First-principles data

* an adlayer of atomic C on Rh(100), 1.16 nm² cell: rev-vdW-DF2 (remark: the surface itself rearranges) Φ at 15.5 adsorbates per nm² 5.48 eV, Bader net charge per adsorbed species (mean) at 15.5/nm² -0.51 e
* Ir(111)-(2×2)-O (0.25 ML O in fcc hollows) with 23.6 F per nm² adsorbed, 1.02 nm² cell: r2SCAN+rVV10 (remark: a rebuilt layer, which a real surface needn't reach; this method missed its lab check on level shifts) work function 8.29 eV, work function change upon surface modification 2.53 eV